Q: What does PBE give for Mn8 Y1 Zn3 (space group No. 141)?
A: The mean atomic volume is 13.3 Å³ per atom.

Task: estimate the PET-MAD-S 1.6 (machine-learned potential) result for InP (indium(III) phosphide) (space group No. 186) (on the lattice of InAs).
Answer: G<sub>H</sub> 31.38 GPa, VRH Young's modulus 75.94 GPa, c<sub>11</sub> 88.35 GPa, c<sub>12</sub> 25.25 GPa, c<sub>13</sub> 16.26 GPa and c<sub>33</sub> 100.3 GPa
Measurements on unstrained InP (F-43m) find a shear modulus of 34 GPa and a Young's modulus of 95 GPa (polycrystal).

Task: estimate the revPBE result for YZnSn (space group Imma).
Answer: N(E) within ~0.2 eV of E<sub>F</sub> 0.583 states/eV per atom

Q: What does r2SCAN give for Ba1 O6 Sc2 Ti1 (space group No. 155)?
A: The a-axis length is 5.624 Å, the lattice parameter c is 14.48 Å, the density is 4.661 g/cc and the mean nearest-neighbour (NN) spacing is 1.983 Å.

Task: estimate the PBE result for O5 Ti1 W1 (space group No. 9) (+2.4% biaxial strain in the (100) plane).
Answer: mean atomic volume 12.2 Å³ per atom

Q: What does MACE-MPA-0 (machine-learned potential) give for NbTi3O8 (space group Cm)?
A: The bulk modulus B is 150 GPa.

Task: estimate the PBE result for a sheet of MoW3S2Se6 (-1.5% biaxial strain in its plane).
Answer: theoretical E<sub>gap</sub> 1.59 eV

Task: estimate the rigid-ion Morse (force field) result for Mg1 O2 Zn1 (space group No. 156) (-2.25% uniaxial strain along [11-20]).
Answer: mean atomic volume 11.8 Å³ per atom

Q: What does PBEsol give for Ge1 Mo1 Si1 (space group No. 107) (+3% biaxial strain in the (001) plane) (remark: doubtful)?
A: The N(E) within ~0.2 eV of E<sub>F</sub> is 0.115 states/eV per atom.

Task: estimate the PBE result for Fe5 Pt3 (space group No. 229).
Answer: magnetic moment per atom 1.97 μB/atom

Task: estimate the PBE+D3(BJ) result for Al2 As1 In1 P4 (space group No. 156).
Answer: mean atomic volume 21.9 Å³ per atom

Q: What does rVV10 give for S6 Se1 Sn2 Te1 W2 (space group No. 156)?
A: The N(E) within ~0.4 eV of E<sub>F</sub> is 0.328 states/eV per atom.